r2SCAN on r2SCAN+rVV10 geometries predicts that an O atom (in C2F3O2; bonded to C; accepting an H bond from O) of the adsorbed product of the step OH* + CF3COOH → O2CCF3* + H2O on amorphous SiO2 surface with OH at an areal density of 4.1 nm⁻² (coverage 0.69 per nm²) (remark: one small patch, and a learned potential made the glass; the surface is metastable, as it has a lower form; the product may have lower forms) has a ground-state Bader charge of O of -1.18 e, an atoms-in-molecules (AIM) charge on O with the core vacancy present and its charge counted of -0.66 e and a ΔN_Bader of the adsorbate (core-hole state minus ground state, overestimates charge transfer) of 0.12.

r2SCAN gives Sn on Hf's site next to a vacancy of O in monoclinic HfO2 (space group P21/c) (charge +2, on the O site with 3 Hf at 2.04 to 2.14 Å) a net atomic charge from Bader analysis for one O atom 1.8 Å from the center of the defect of -1.34 e, a net atomic charge from Bader analysis for one O atom 2.0 Å from the center of the defect of -1.29 e, a net atomic charge from Bader analysis for one O atom 2.1 Å from the center of the defect of -1.29 e, a net atomic charge from Bader analysis for one O atom 2.5 Å from the center of the defect of -1.34 e, a net atomic charge from Bader analysis for one O atom 2.7 Å from the center of the defect of -1.33 e and a net atomic charge from Bader analysis for one Hf atom 2.9 Å from the center of the defect of 2.62 e.